Q: What does r2SCAN give for Al2O5Sr2 in Pca21?
A: The enthalpy of formation is -3.24 eV per atom.

Task: estimate the r2SCAN result for FeAuSi2 in P4/mmm.
Answer: enthalpy of formation 0.23 eV per atom

Task: estimate the r2SCAN+U+rVV10 result for CrF7Sn in Cmme.
Answer: theoretical density 4.89 g/cm^3 and energy relative to the most stable decomposition products 33 meV per atom

Q: What does r2SCAN give for a (310) slab of O2Sr in I4/m?
A: The surface energy per unit area is 0.33 J m⁻².

Q: What does r2SCAN give for O3ScSr2 in P4/nmm?
A: The enthalpy of formation is -3.11 eV per atom.

Task: estimate the r2SCAN+rVV10 result for Bi5Ni2ScY2 in R-3m.
Answer: magnetic moment per atom 0.00 Bohr magnetons per atom

Q: What does r2SCAN+U+rVV10 give for CoI7TiY in C2/m?
A: The V/N is 35.5 Å³/atom.

Task: estimate the r2SCAN+rVV10 result for InHfPSe6 in P-1.
Answer: theoretical density 5.49 g/cm^3, energy relative to the most stable decomposition products 48 meV per atom and cohesive energy E_c 3.95 eV per atom

Q: What does the RPA on formation and cohesion (on r2SCAN's orbitals) give for boron subarsenide (AsB6) (remark: from grey As)?
A: The random-phase-approximation (RPA) formation energy is -0.22 eV per atom.

Task: estimate the r2SCAN result for NZn2 in R-3m.
Answer: V/N 13.4 Å³/atom

Task: estimate the r2SCAN+rVV10 result for P2ReRh in C2/m.
Answer: theoretical density 9.71 g/cm^3, cohesive energy E_c 5.70 eV per atom and DOS(E_F) 0.319 per eV per atom

Q: What does HSE06 give for AsK3S2Se2 in Pnma?
A: The magnetic moment per atom is 0.00 Bohr magnetons per atom.

Q: What does r2SCAN+U give for Ga2MnO6Sr in P42/mmc?
A: The theoretical E_g is 1.84 eV.

Q: What does r2SCAN+rVV10 give for ordered In0.5Ga1.5Se3 in P1?
A: The V/N is 25.7 Å³/atom.

Q: What does r2SCAN+rVV10 give for Mn3P4RuTi in Cmcm?
A: The theoretical density is 5.98 g/cm^3, the energy relative to the most stable decomposition products is 147 meV per atom, the cohesive energy E_c is 4.67 eV per atom and the DOS(E_F) is 0.56 per eV per atom.

Task: estimate the r2SCAN+rVV10 result for AuCuFe2P2 in Cm.
Answer: theoretical density 9.70 g/cm^3, energy relative to the most stable decomposition products 47 meV per atom, cohesive energy E_c 4.44 eV per atom and DOS(E_F) 0.18 per eV per atom

Task: estimate the r2SCAN result for Mn2Na4O10RhSc3 in P3m1.
Answer: theoretical density 4.28 g/cm^3, energy relative to the most stable decomposition products 89 meV per atom and cohesive energy E_c 5.35 eV per atom

Q: What does HSE06 give for AcMo2O12Ra4Th in P2/m?
A: The V/N is 16.6 Å³/atom.

Q: What does r2SCAN give for FeSc in P21/m?
A: The theoretical density is 4.87 g/cm^3, the energy relative to the most stable decomposition products is 45 meV per atom, the cohesive energy E_c is 4.42 eV per atom and the DOS(E_F) is 0.69 per eV per atom.

Q: What does G0W0 from r2SCAN give for Ba2O6Sc2Sr in I4/mmm?
A: The theoretical E_g,dir − E_g (G0W0, no excitonic effects) is 0.00 eV.

Task: estimate the r2SCAN result for CuHfO3 in P-1.
Answer: magnetic moment per atom 0.05 Bohr magnetons per atom

Q: What does r2SCAN+rVV10 give for O7SbTa2 in R-3 (remark: the magnetic order is undecided)?
A: The magnetic moment per atom is 0.09 Bohr magnetons per atom.

Q: What does HSE06 give for NiO2Zn in I41/amd?
A: The V/N is 9.4 Å³/atom.

Task: estimate the SCAN result for CsSi in I41/acd.
Answer: theoretical E_g 1.43 eV